DFT results

crystal, system, functional, remark, "segregation energy at the most stable site, relative to a substitutional site in bulk Au (negative = favorable segregation) [eV]"
Cl at the Σ11 (113)[1-10] symmetric tilt grain boundary in fcc Au, one solute atom per 0.71 nm², r2SCAN, this method missed its lab check, -0.36